Computed values

Task: estimate the HSE06//r²SCAN+rVV10 result for the removal of one surface atom as GaCl3(g) on GaN(10-10) (initially clean) + 9.1 HCl(ads) per nm² (A = 0.99 nm² per surface cell) (remark: not checked against measurements; a rebuilt layer, which a real surface needn't reach; an upper bound).
Answer: lowest removal energy found among the sites, with any ligands supplied by the surface 0.01 eV